Crystal & Theory & Remark & Result \\
\hline
titanium monosilicide/silicon(100) stack, with Ba segregated at the interface & r2SCAN with HSE06 band edges & this method failed its lab check & electron Schottky barrier 0.35 eV; hole Schottky barrier 0.77 eV \\
nickel disilicide/silicon(100) stack, with F segregated at the interface & r2SCAN with HSE06 band edges & this method failed its lab check & electron Schottky barrier 0.38 eV; hole Schottky barrier 0.74 eV \\
scandium diboride (11$\bar{2}$0)/InGaN$_{2}$(110) [wurtzite (10-10)] interface & r2SCAN+rVV10 with HSE06 band edges & this method failed a lab check: a barrier's change between two metals on one substrate & electron Schottky barrier -0.67 eV; hole Schottky barrier 2.26 eV \\
zinc tungstate (010) on a cadmium bromide (0001) [4H polytype] substrate & r2SCAN+rVV10 & - & work per unit area to separate the interface into two free surfaces 0.27 J m-2; d$_{min}$ (film–substrate) 3.16 Å; potential step due to the interface dipole 0.10 eV \\